Calculated properties

Task: estimate the r²SCAN result for Lu2O3 (Pbcn).
Answer: shear modulus 81 GPa and Young's modulus 211 GPa
Experiment gives Lu2O3 (Ia-3) a Young's modulus of 204 GPa. Experiment gives Lu2O3 (Mn2O3 type, Ia-3) a shear modulus of 69.31 GPa (polycrystal, 293 K, 96% dense, resonance).

Task: estimate the r²SCAN result for pyrite-type CdS2.
Answer: shear modulus 26.4 GPa and Young's modulus 69.9 GPa